First-principles data

PdO2 (Pnnm, orthorhombic) | PBE | G: 82 GPa | modulus of elasticity: 212 GPa
NiMn2OsO6 (P1, triclinic) | r2SCAN+U | heat of formation: -1.58 eV/atom
GdMg4Pd5 (P4/m) | r²SCAN | ρ: 7.64 g/cm3 | energy above the convex hull of competing phases: 38 meV per atom | atomization energy per atom: 3.84 eV/atom | D(EF): 0.39 per eV per atom
Rb2NaLuF6 (Fm-3m, cubic) | HSE06 | average volume per atom: 17.4 Å3/atom
WIr (P4/mmm) | PBE | magnetization M: 0.00 μ_B/atom
RbAu (Pm-3m, cubic) | PBEsol | calculated band gap Eg: 0.00 eV
Pt5SnSi (P4/mmm, tetragonal) | r²SCAN | ρ: 16.72 g/cm3 | energy above the convex hull of competing phases: -20 meV per atom | atomization energy per atom: 5.76 eV/atom | D(EF): 0.14 per eV per atom
Sr2CoTcO6 (P-1) | a test of r2SCAN+U's magnetic order (no splitting calculated) | HSE06 mean altermagnetic band splitting: 0.000 eV
LiTlSe2 (I-42d, tetragonal) | PBE | average volume per atom: 28.2 Å3/atom
Au2V2F15 (P-1, triclinic) | r2SCAN+U | heat of formation: -2.13 eV/atom
LuRh2In (Fm-3m, cubic) | r²SCAN | magnetization M: 0.00 μ_B/atom
Li2NiTiO4 (I-4m2) | r²SCAN | heat of formation: -2.41 eV/atom
KMnPO4 (R-3) | r2SCAN+U | ρ: 3.07 g/cm3; vs experimental value: KMnPO4 (phase not stated): density 3.2 g/cm³ (single crystal, 293 K)
CsRb2KCl4 (I4/mmm) | evGW0 from r2SCAN | minimum direct band gap (evGW0): 8.49 eV
ThCoNi4 (Amm2, orthorhombic) | r²SCAN | maximum on-site magnetic moment: 1.55 μ_B | magnetization: 0.35 T | magnitude of the spin polarisation of the Fermi-level density of states: 49 % | energy change from FM to the most stable non-FM ordering: 94.4 meV per magnetic atom
KBO2 (R-3c, rhombohedral) | HSE06 | calculated smallest direct gap: 5.98 eV